First-principles data

formula  system  theory  remark  activation energy for Ge vacancy migration along [11$\bar{4}$] [eV]
Ge self-diffusion along the Σ9 (221)[1-10] symmetric tilt grain boundary in diamond-cubic Ge  q = 0  DD-PBE0  not checked against measurements; its electronic state is unsure  0.45